Task: estimate the the static χ⁽²⁾, static, by perturbation theory result for Sr3CaNb2O9 (space group P-3c1).
Answer: zero-frequency NLO coefficient d for co-polarized fields, maximized over direction 0.00 pm/V and d_powder(ω = 0) 0.00 pm/V

Task: estimate the the static χ⁽²⁾, static, by perturbation theory result for Rb2SiO3 (space group Cmcm).
Answer: zero-frequency NLO coefficient d for co-polarized fields, maximized over direction 0.00 pm/V and d_powder(ω = 0) 0.00 pm/V

Task: estimate the r2SCAN, static, by perturbation theory result for ordered Cs0.5Li0.5I (space group Cmc2_1).
Answer: zero-frequency NLO coefficient d for co-polarized fields, maximized over direction 0.39 pm/V and d_powder(ω = 0) 0.22 pm/V

Q: What does r2SCAN, static, by perturbation theory give for Rb2NbO3F (space group I4mm)?
A: The zero-frequency NLO coefficient d for co-polarized fields, maximized over direction is 4.81 pm/V and the d_powder(ω = 0) is 4.06 pm/V.

Task: estimate the r2SCAN, static, by perturbation theory result for CsTiBO4 (space group Imm2).
Answer: zero-frequency NLO coefficient d for co-polarized fields, maximized over direction 6.51 pm/V and d_powder(ω = 0) 4.78 pm/V